First-principles data

With PBE, we obtain for trigonal Al4GaInP6 (P3m1) (remark: doubtful: it includes the strain energy of another functional's geometry) a mixing energy relative to GaAl2P3 and InAl2P3 in the P3m1 structure of 3.848 meV per atom.